DFT results

Crystal  Symmetry  Functional  Result
YMnAl₁₁  C2/m, monoclinic  r2SCAN  elastic constant C44 49.5 GPa; elastic constant C55 48.5 GPa; elastic constant C66 46.5 GPa; elastic constant C15 2.8 GPa; elastic constant C25 -2.8 GPa; elastic constant C35 2.0 GPa
ZrPt₉Ga₂  P4/mmm, tetragonal  r2SCAN  volume-specific absorption cross-section σ_abs/V of a small sphere in H₂O (400–700 nm) 8.5 μm²/μm³; volume-specific absorption cross-section σ_abs/V of a small sphere in H₂O (700–1350 nm) 3.2 μm²/μm³
TaMnP  Pnma, orthorhombic  r2SCAN  intraband plasma frequency 3.13 eV; rms Fermi velocity ⟨v_F²⟩^(1/2) 3.19 ×10⁵ m/s; product of resistivity and mean free path 17.3 ×10⁻¹⁶ Ω m²; plasma frequency along the direction where it is lowest 3.08 eV; largest intraband plasma frequency 3.21 eV; ρ × λ (best axis) 16.0 ×10⁻¹⁶ Ω m²
SrIn₂Ge₂  P3̄m1, trigonal  r2SCAN  ⟨q_Bader⟩(Sr) 1.40 e; ⟨q_Bader⟩(In) 0.37 e; ⟨q_Bader⟩(Ge) -1.07 e
Ba₂CoPtN  P4/mmm, tetragonal  r2SCAN  volume-specific absorption cross-section σ_abs/V of a small sphere in H₂O (400–700 nm) 15 μm²/μm³; volume-specific absorption cross-section σ_abs/V of a small sphere in H₂O (700–1350 nm) 4.5 μm²/μm³
PaOSCl  R3m, rhombohedral  r²SCAN+rVV10  energy above hull (E_hull) 8 meV/atom; cohesion energy 6.17 eV/atom; crystal density 6.27 g/cc; formation energy with SOC -2.665 eV/atom
WO2Br2  Cc  r²SCAN+rVV10  DOS effective mass m*_DOS (holes) 3.8 m₀; valence band effective density of states N_v at 300 K 1.9e+20 cm^-3; energy separation ΔE to the next valence band 0.02 eV
La4Mg7Si6  C2/m  r2SCAN  magnetic moment 0.04 μB per atom